First-principles data

We ran WC on Ba₂LaRuO₆ (space group P1̄) (remark: not the ground state; doubtful: it includes the strain energy of another functional's geometry) and found that its formation energy is -2.55 eV per atom.
We ran WC on AuAsO4 (space group I-4) (remark: doubtful: it includes the strain energy of another functional's geometry) and found that its formation energy is -0.60 eV per atom.
When Ti₂PdZn (space group I4/mmm) is calculated with DFT-LDA (remark: doubtful: it includes the strain energy of another functional's geometry), the formation energy is -0.39 eV per atom.
We ran optB88-vdW on Sn₁₁C (space group P3m1) and found that its formation energy is 0.33 eV per atom.